DFT results

Task: estimate the ωB97M-V//r2SCAN+rVV10 result for EtSH adsorbed on amorphous HfO2 with 6.7 OH per nm² (molecular adsorption, coverage 0.84 nm⁻²) (remark: not checked against measurements; one small patch, and a learned potential made the glass).
Answer: adsorption energy, negative when adsorption is favourable -1.01 eV

Task: estimate the ωB97X-D3(BJ) result for gaseous AlCl3(AsH3) (name: (arsine)trichloroaluminium).
Answer: Al Hirshfeld charge 0.36 e, Hirshfeld charge on each Cl atom -0.23 e and Hirshfeld charge on the arsine ligand 0.34 e

Q: What does DFT-r2SCAN give for an O atom (bonded to 2 In and 1 Ga; 3.95 Å from the defect) at an O vacancy holding one H (charge -1; as H on metal; the missing O was bonded to 3 In and 1 Ga; nearest metals In at 1.6 Å, In at 1.7 Å, In at 2.5 Å, In at 3.3 Å and In at 3.4 Å) in a-InGaZnO (In:Ga:Zn = 4:1:1) (remark: not checked against measurements; a learned potential made the glass; it may ionize in a larger cell; metals trap two of the electrons, and in HSE06 such forms are almost never as stable as charge +1; without the cell's charged background, about 0.2 eV higher per unit of positive charge; with the core hole its sign may differ)?
A: The initial-state O 1s core-level binding energy shift relative to the O average in the defect-free film is -0.33 eV and the O 1s binding energy shift in the initial-state approximation, relative to the same atom without the defect is -0.56 eV.

Q: What does PBEsol ΔSCF on r2SCAN+rVV10 geometries give for a surface O atom (bonded to Zr, and to Zr of the adsorbate; accepting an H bond from O; 0.4 Å above the adsorbate-free surface's top heavy atom) beside the adsorbed product of the step O-Zr(NMe2)3* + O3 → O-Zr(NMe2)2(NMeCH2-OOOH)* (earlier: Zr(NMe2)4 binds at O-H and loses NMe2 as HNMe2) on hydroxylated monoclinic ZrO2(-111), with 4.5 bridging OH per nm² (coverage 0.75 per nm²) (remark: its lab check passed, but had no case like this; the product may have lower forms)?
A: The binding energy Eb of the oxygen 1s level with respect to the vacuum level of the surface without adsorbates (calibrated to one measured line) is 534.60 eV and the O 1s relative binding energy (substrate line set to zero) is -0.23 eV.